Computed values

Al at the Σ11 (113)[1-10] symmetric tilt grain boundary in fcc Cu, most stable site, one solute atom per 0.85 nm² by r2SCAN meta-GGA → solute-to-nearest-Cu distance for the Al solute 2.54 Å, Bader partial charge of the Al impurity atom 1.63 e, Voronoi volume V<sub>V</sub> of solute Al 12.4 Å^3